{"compound": "Pt2Ag3F", "space_group": "No. 164", "method": "r2SCAN", "density [g/cm³]": 13.50, "energy above competing phases [meV/atom]": 22, "cohesive energy [eV/atom]": 3.90, "states at Fermi level [per eV per atom]": 0.28}
{"compound": "Li2BeGeTe4", "space_group": "No. 82", "method": "r2SCAN+rVV10", "density [g/cm³]": 4.55, "energy above competing phases [meV/atom]": 8, "cohesive energy [eV/atom]": 3.22}
{"compound": "RbLi2Bi3Te3S3", "space_group": "No. 12", "method": "r2SCAN+rVV10", "density [g/cm³]": 5.49, "cohesive energy [eV/atom]": 3.10}
{"compound": "NaBC6", "space_group": "No. 174", "method": "r2SCAN", "density [g/cm³]": 1.96, "energy above competing phases [meV/atom]": 56, "cohesive energy [eV/atom]": 6.69, "states at Fermi level [per eV per atom]": 0.00}
{"compound": "AuHf15O32", "space_group": "No. 1", "method": "r2SCAN", "density [g/cm³]": 10.07, "cohesive energy [eV/atom]": 7.48}
{"compound": "Li4CdGe2Te2Se5", "space_group": "No. 9", "method": "r2SCAN+rVV10", "density [g/cm³]": 4.29, "energy above competing phases [meV/atom]": 13, "cohesive energy [eV/atom]": 3.26}
{"compound": "Hg2CdBe3Te6", "space_group": "Fdd2", "method": "r2SCAN+rVV10", "density [g/cm³]": 6.52, "cohesive energy [eV/atom]": 2.81}
{"compound": "KTlIn2Se4", "space_group": "No. 124", "method": "r2SCAN+rVV10", "density [g/cm³]": 5.86, "energy above competing phases [meV/atom]": 1, "cohesive energy [eV/atom]": 3.30}
{"compound": "cristobalite-type BPO4", "space_group": "No. 82", "method": "r2SCAN+rVV10", "density [g/cm³]": 2.85, "energy above competing phases [meV/atom]": -182, "cohesive energy [eV/atom]": 6.06, "observed": "density 2.81 g/cm³"}
{"compound": "Sc4Ir3Tl2", "space_group": "No. 139", "method": "r2SCAN", "density [g/cm³]": 11.04, "energy above competing phases [meV/atom]": 47, "cohesive energy [eV/atom]": 5.41, "states at Fermi level [per eV per atom]": 0.34}
{"compound": "CoIrGe2", "space_group": "No. 11", "method": "r2SCAN", "density [g/cm³]": 11.41, "energy above competing phases [meV/atom]": 35, "cohesive energy [eV/atom]": 5.11, "states at Fermi level [per eV per atom]": 0.30}
{"compound": "SrZnO2", "space_group": "No. 62", "method": "r2SCAN", "density [g/cm³]": 5.58, "energy above competing phases [meV/atom]": -13, "cohesive energy [eV/atom]": 4.54}
{"compound": "(H3O)CdCl2F", "space_group": "No. 164", "method": "r2SCAN+rVV10", "density [g/cm³]": 3.30, "energy above competing phases [meV/atom]": 13, "cohesive energy [eV/atom]": 3.21}
{"compound": "Cs2Cd2O3", "space_group": "P21/c", "method": "SCAN", "density [g/cm³]": 6.22}
{"compound": "BaIrSn3", "space_group": "No. 107", "method": "r2SCAN", "density [g/cm³]": 8.54, "cohesive energy [eV/atom]": 4.37, "states at Fermi level [per eV per atom]": 0.348}
{"compound": "NiCuGaGe", "space_group": "No. 26", "method": "r2SCAN", "density [g/cm³]": 7.97, "cohesive energy [eV/atom]": 3.94, "states at Fermi level [per eV per atom]": 0.267}
{"compound": "Ba3NiNb2O9", "space_group": "No. 194", "method": "PBEsol", "density [g/cm³]": 6.47, "observed": "Ba3NiNb2O9 (1:2 ordered hexagonal perovskite, P-3m1): density 6.554 g/cm³ (theoretical density from lattice parameters)"}
{"compound": "NaSc7Hf2N10", "space_group": "No. 160", "method": "LDA", "density [g/cm³]": 6.16, "energy above competing phases [meV/atom]": 40, "states at Fermi level [per eV per atom]": 0.03}
{"compound": "chalcopyrite AgGaTe2", "method": "r2SCAN+rVV10", "density [g/cm³]": 5.96, "cohesive energy [eV/atom]": 3.10, "observed": "density 6.05 g/cm³ (chalcopyrite, X-ray), cohesive energy 2.81 eV per atom (heat of atomization)"}
{"compound": "ZnNi3O7", "space_group": "No. 148", "method": "r2SCAN+U", "density [g/cm³]": 5.32, "energy above competing phases [meV/atom]": 118}
{"compound": "LiNbN2", "space_group": "No. 62", "method": "r2SCAN", "density [g/cm³]": 4.50, "energy above competing phases [meV/atom]": -46, "cohesive energy [eV/atom]": 5.53}
{"compound": "Cs2K", "space_group": "No. 136", "method": "r2SCAN", "density [g/cm³]": 1.59, "energy above competing phases [meV/atom]": 12, "cohesive energy [eV/atom]": 0.73, "states at Fermi level [per eV per atom]": 1.01}
{"compound": "NaAlB4", "space_group": "No. 191", "method": "r2SCAN", "density [g/cm³]": 2.64, "energy above competing phases [meV/atom]": 104, "cohesive energy [eV/atom]": 4.93, "states at Fermi level [per eV per atom]": 0.23}
{"compound": "Ba3ScRuAsO4", "space_group": "No. 129", "method": "PBEsol", "density [g/cm³]": 6.31, "energy above competing phases [meV/atom]": -21, "states at Fermi level [per eV per atom]": 0.10}
{"compound": "Ag2HgSnTe4", "space_group": "No. 111", "method": "r2SCAN+rVV10", "density [g/cm³]": 6.51, "energy above competing phases [meV/atom]": 29, "cohesive energy [eV/atom]": 2.70, "states at Fermi level [per eV per atom]": 0.08}
{"compound": "Y3Ru2ZnN", "space_group": "No. 227", "method": "r2SCAN", "density [g/cm³]": 7.25, "energy above competing phases [meV/atom]": 98, "cohesive energy [eV/atom]": 5.18, "states at Fermi level [per eV per atom]": 0.28}
{"compound": "Na2Ca6Mn8Si15H3O42(BO3)", "space_group": "No. 1", "method": "r2SCAN+U", "density [g/cm³]": 3.38, "energy above competing phases [meV/atom]": 35}
{"compound": "Ca4SnGe", "space_group": "No. 11", "method": "r2SCAN", "density [g/cm³]": 3.25, "energy above competing phases [meV/atom]": 7, "cohesive energy [eV/atom]": 3.32}
{"compound": "CaMg7Ni2O10", "space_group": "No. 12", "method": "r2SCAN", "density [g/cm³]": 4.19, "energy above competing phases [meV/atom]": 46, "cohesive energy [eV/atom]": 5.19}
{"compound": "Ti3Si2", "space_group": "No. 127", "method": "r2SCAN", "density [g/cm³]": 4.38, "energy above competing phases [meV/atom]": 13, "cohesive energy [eV/atom]": 5.47, "states at Fermi level [per eV per atom]": 0.75}
{"compound": "CdSnAs2", "space_group": "No. 10", "method": "r2SCAN+rVV10", "density [g/cm³]": 5.73, "cohesive energy [eV/atom]": 2.84, "observed": "CdSnAs2 (chalcopyrite, I-42d): density 5.72 g/cm³"}
{"compound": "NiSn", "space_group": "No. 12", "method": "r2SCAN", "density [g/cm³]": 9.00, "energy above competing phases [meV/atom]": 21, "cohesive energy [eV/atom]": 4.15, "states at Fermi level [per eV per atom]": 0.31}